Computed values

Q: What does DFT (LDA) give for PtAg2Au3 [P4mm] (on the lattice of PtAg2Cu3)?
A: The density of states at the Fermi level is 0.250 states/eV per atom.

Q: What does PET-OMat-S (machine-learned potential) give for CaLiBi [P4/nmm]?
A: The lowest optical phonon at the zone centre (negative if imaginary) is 55.72 cm⁻¹.

Q: What does PBE+U give for CrNbF₆ [I4/mmm] (+4.5% biaxial strain in the (001) plane)?
A: The net moment is 0.38 μB/atom.

Q: What does DFT-r2SCAN give for Ti2MoPtSi4 [Pm]?
A: The lattice constant a is 4.820 Å, the lattice constant b is 3.739 Å, the lattice constant c is 6.484 Å, the density is 7.099 g/cm³, the mean distance to the nearest neighbour is 2.442 Å and the β of the conventional cell is 92.48 °.

Q: What does DFT-PBEsol give for In₇P₆As [R3m]?
A: The volume is 25.8 Å³/atom.

Task: estimate the rev-vdW-DF2 result for RhCo [P-6m2] (+3% biaxial strain in the (0001) plane).
Answer: volume 13.0 Å³/atom

Q: What does DFT-r2SCAN give for AgCuIn₂ [Pmm2]?
A: The energy of formation is 0.10 eV/atom.

Task: estimate the vdW-DF2 result for LiBiO2 [P4mm].
Answer: calculated smallest direct gap 1.786 eV